Calculated properties

- PtW7Se16 (space group P1): r²SCAN+rVV10 formation energy -0.5 eV/atom
- C6H4B2N2SeCl6 (space group C2/c, no. 15), S_Cl defect: the study of a defect (r²SCAN+rVV10, against HSE06's band edges) defect's formation energy in mid-gap, under the growth that favours it 1.76 eV
- RhAl7Ag8Te16 (space group I-4, no. 82): HSEsol largest atomic moment 1.05 μB, magnetisation 0.02 T
- AlZnIr2 (102) surface (space group P4/mmm, no. 123): r2SCAN surface energy 2.3 J/m2